First-principles data

At the PBEsol ΔSCF on HSE06 geometries level, a Ga atom (bonded to 3 N at 1.95 to 2.00 Å; 1.9 Å from the defect's centre; 4.1 Å into the GaN from the interface at the N face (000-1) of GaN) at an N vacancy (charge 0; spin moment 1 μB; 3.6 Å into the GaN from the interface at the N face (000-1) of GaN) in a stack of pseudomorphic Al0.25Ga0.75N on GaN(0001) (remark: atoms' shifts narrowly missed their lab check; one small model of the interface; the alloy is an ordered stand-in; includes a move of the unpaired electrons, which photoemission may not show) shows a core-hole relaxation part of the Ga 2p chemical shift with respect to the mean line inside the defect-free GaN of -0.58 eV.